First-principles data

Compound	Space group	System	Method	Remark	Result
initially bare RuAl(110), after adsorbing 1.0 S per nm²	-	1.00 nm² cell	rev-vdW-DF2//r2SCAN+rVV10	r2SCAN+rVV10 missed its lab check on level shifts; r2SCAN+rVV10's magnetism here may be an artefact	work function (WF) 5.04 eV; shift in work function (ΔΦ) caused by the surface modification 0.11 eV
Cl adsorbed on clean Pd(110), coverage 4.7 nm⁻²	-	0.86 nm² surface cell	RPBE//r2SCAN+rVV10	its electronic state is in doubt; r2SCAN+rVV10 missed its lab check on level shifts; r2SCAN+rVV10's magnetism here may be an artefact	work function (WF) 5.66 eV; shift in work function (ΔΦ) caused by the surface modification 1.11 eV
an adlayer of atomic N on Rh(211)	-	1.07 nm² cell	rev-vdW-DF2	the surface itself rearranges	surface work function at 9.4 adsorbates/nm² 5.69 eV; Bader net charge per adsorbed species (mean) at 9.4/nm² -0.72 e; surface work function at 13.1 adsorbates/nm² 5.97 eV; Bader net charge per adsorbed species (mean) at 13.1/nm² -0.68 e; surface work function at 18.7 adsorbates/nm² 6.16 eV; Bader net charge per adsorbed species (mean) at 18.7/nm² -0.68 e
bare CoSi2(111), ending in a Si-Co-Si trilayer	-	inhibitor layer of butanethiol (bound by BuSH → C4H9S* + H*), 1.10 nm² cell, 0.9 molecules per nm²	r2SCAN+rVV10	-	surface work function 4.53 eV
bare W(110) surface	-	inhibitor layer of CF3C2H4SH (bound by CF3C2H4SH → C3H4SF3* + ½ H2), A = 1.48 nm², θ = 0.7 molecules nm⁻²	r2SCAN+rVV10	its electronic state is in doubt	surface work function 4.89 eV
an adlayer of atomic N on Al/Ni-terminated NiAl(110)	-	0.94 nm² cell	rev-vdW-DF2	-	surface work function at 1.1 adsorbates/nm² 4.80 eV; Bader net charge per adsorbed species (mean) at 1.1/nm² -1.93 e
pseudomorphic Zn on Nb(100)	-	1 monolayer	r2SCAN+rVV10	-	workfunction 4.51 eV; shortest interfacial bond length to substrate Nb 2.75 Å; Bader charge q per atom, first atomic layer -0.36 e; abs(μ_spin) per atom (Hirshfeld, top layer) 0.00 μB
pseudomorphic V on Ir(100)	-	2 monolayers	r2SCAN+rVV10	-	workfunction 3.62 eV; shortest interfacial bond length to substrate Ir 2.61 Å; abs(μ_spin) per atom (Hirshfeld, top layer) 2.22 μB; E_d − E_F of the surface layer 0.54 eV
adlayer of acac on Ru/Si-terminated CsCl-type RuSi(110)	-	0.97 nm² cell, acac: acetylacetonate	rev-vdW-DF2	-	surface work function at 4.1 adsorbates/nm² 3.76 eV; Bader net charge per adsorbed species (mean) at 4.1/nm² -0.85 e; surface work function at 5.1 adsorbates/nm² 4.61 eV; Bader net charge per adsorbed species (mean) at 5.1/nm² -0.76 e
coherent V/TaC(100) film-substrate system, with V strained to the bare substrate	-	1 ML	r2SCAN+rVV10	-	workfunction 3.80 eV; shortest interfacial bond length to substrate C 2.00 Å; Bader charge q per atom, first atomic layer 0.46 e; abs(μ_spin) per atom (Hirshfeld, top layer) 2.75 μB; E_d − E_F of the surface layer 1.01 eV
Al	Fm-3m	free-standing 0.8 nm thick (100) film, 4 atomic layers	RPBE on rescaled r2SCAN geometries	this method missed its lab check on elements' work functions	WF 4.22 eV
atomic Br adlayer on Hf/N-terminated HfN(100)	-	surface cell area 1.03 nm²	rev-vdW-DF2	lies above a mixture of thinner and denser layers in rev-vdW-DF2; the program warned about an electronic state	surface work function at 6.8 adsorbates/nm² 5.38 eV; Bader net charge per adsorbed species (mean) at 6.8/nm² -0.56 e
an adlayer of SiF on Si-terminated PtSi(011) (axes b < a < c)	-	1.58 nm² cell	rev-vdW-DF2	-	surface work function at 10.1 adsorbates/nm² 6.52 eV; Bader net charge per adsorbed species (mean) at 10.1/nm² 0.20 e; surface work function at 11.4 adsorbates/nm² 6.21 eV; Bader net charge per adsorbed species (mean) at 11.4/nm² 0.22 e; surface work function at 12.0 adsorbates/nm² 6.32 eV; Bader net charge per adsorbed species (mean) at 12.0/nm² 0.20 e
NiSi	Pnma	free-standing 0.67 nm thick (010) film, 4 atomic layers, with 3.5 N atoms/nm² adsorbed in an ordered layer on the top face	RPBE on rescaled r2SCAN geometries	this method missed its lab check on elements' work functions	mean work function φ (upper and lower surfaces) 4.62 eV
pseudomorphic Pb film on monolayer MoS2	-	1 ML	r2SCAN+rVV10	-	workfunction 4.22 eV; shortest interfacial bond length to substrate S 3.38 Å; Bader charge q per atom, first atomic layer 0.08 e; abs(μ_spin) per atom (Hirshfeld, top layer) 0.00 μB
RhSi (rhodium silicide)	P213	free-standing wire, 1.04 nm across and running along [111],, wire stoichiometry Rh27Si27, 54 atoms in the 1D unit cell	r2SCAN meta-GGA	this method missed its lab check on elements' work functions; partly reconstructed from the ideal cut	WF 4.79 eV
MoSi2 (molybdenum disilicide)	I4/mmm	freestanding 1.81 nm thick membrane with (110) surface orientation, made, slab of 8 atomic layers, ordered O adlayer (5.6 atoms/nm²) on the top surface	RPBE on rescaled r2SCAN geometries	this method missed its lab check on elements' work functions	mean work function φ (upper and lower surfaces) 4.27 eV
Al3Sc (scandium trialuminide)	Pm-3m	free-standing wire, 0.8 nm across and running along [100],, wire stoichiometry Al9Sc3, 12 atoms in the 1D unit cell	r2SCAN meta-GGA	this method missed its lab check on elements' work functions	WF 3.80 eV
one Sr atom on free-standing graphene with a Stone-Wales defect	-	landing site, 72 atoms in the sheet supercell	r2SCAN+rVV10	-	φ on the metal-atom side 3.02 eV
pseudomorphic Pd film on W(100)	-	1 ML	r2SCAN+rVV10	the slab's magnetism may be an artefact	workfunction 4.97 eV; shortest interfacial bond length to substrate W 2.71 Å; Bader charge q per atom, first atomic layer -0.52 e; abs(μ_spin) per atom (Hirshfeld, top layer) 0.01 μB; E_d − E_F of the surface layer -2.70 eV
atomic C adlayer on Al/Ir-terminated IrAl(110)	-	surface cell area 1.02 nm²	rev-vdW-DF2	-	surface work function at 5.9 adsorbates/nm² 5.34 eV; Bader net charge per adsorbed species (mean) at 5.9/nm² -1.12 e
molybdenum (110) surface with adsorbed CH2CHCH2	-	surface cell area 1.12 nm²	rev-vdW-DF2	-	surface work function at 0.9 adsorbates/nm² 4.34 eV; Bader net charge per adsorbed species (mean) at 0.9/nm² -0.91 e; surface work function at 1.8 adsorbates/nm² 3.99 eV; Bader net charge per adsorbed species (mean) at 1.8/nm² -0.95 e; surface work function at 2.7 adsorbates/nm² 3.64 eV; Bader net charge per adsorbed species (mean) at 2.7/nm² -0.97 e
F/Al3Ta(110) adlayer system with atomic F on the Al termination	-	surface cell area 1.4 nm²	rev-vdW-DF2	-	surface work function at 8.6 adsorbates/nm² 5.18 eV; Bader net charge per adsorbed species (mean) at 8.6/nm² -0.96 e
NiSi2	Fm-3m	free-standing 2.87 nm thick (100) film, 21 atomic layers, both faces Si-terminated	RPBE on rescaled r2SCAN geometries	this method missed its lab check on elements' work functions	WF 4.66 eV
Nb (niobium)	Im-3m	freestanding 0.67 nm thick membrane with (111) surface orientation, made, 7-atomic-layer-thick film	r2SCAN meta-GGA	this method missed its lab check on elements' work functions; magnetic here, unlike the bulk, perhaps spuriously	WF 3.62 eV
TiAl (titanium aluminide)	P4/mmm	free-standing wire, 0.45 nm across and running along [100],, indices of the four-atom cell, 4 atoms per repeat, as Al2Ti2	r2SCAN meta-GGA	this method missed its lab check on elements' work functions; magnetic here, unlike the bulk, perhaps spuriously	WF 3.63 eV
Cu	Fm-3m	free-standing 1.86 nm thick (111) film, 9 atomic layers	r2SCAN meta-GGA	this method missed its lab check on elements' work functions	WF 4.85 eV
platinum (111) surface with adsorbed AlCl	-	surface cell area 1.29 nm²	rev-vdW-DF2	the surface itself rearranges; lies above a mixture of thinner and denser layers in rev-vdW-DF2	surface work function at 11.7 adsorbates/nm² 4.83 eV; Bader net charge per adsorbed species (mean) at 11.7/nm² 1.32 e
pseudomorphic Fe on Zn(0001)	-	1 monolayer	r2SCAN+rVV10	-	workfunction 4.78 eV; shortest interfacial bond length to substrate Zn 2.65 Å; Bader charge q per atom, first atomic layer 0.04 e; abs(μ_spin) per atom (Hirshfeld, top layer) 2.95 μB; E_d − E_F of the surface layer -1.33 eV
coherent Os/TiC(100) film-substrate system, with Os strained to the bare substrate	-	1 ML	r2SCAN+rVV10	-	workfunction 4.11 eV; shortest interfacial bond length to substrate C 1.88 Å; Bader charge q per atom, first atomic layer -0.21 e; abs(μ_spin) per atom (Hirshfeld, top layer) 0.00 μB; E_d − E_F of the surface layer -1.06 eV
pseudomorphic Al film on Re(0001)	-	1 ML	r2SCAN+rVV10	-	workfunction 4.24 eV; shortest interfacial bond length to substrate Re 2.73 Å; abs(μ_spin) per atom (Hirshfeld, top layer) 0.00 μB
bare TaN(100) in the cubic structure following oxygen adsorption, 15.6 × 10¹⁴ cm⁻² O added	-	0.77 nm² surface cell	r2SCAN+rVV10	a rebuilt layer, which a real surface needn't reach; r2SCAN+rVV10's magnetism here may be an artefact; the slab may be too thin; the starting surface has a lower form	work function (WF) 6.02 eV; shift in work function (ΔΦ) caused by the surface modification 2.90 eV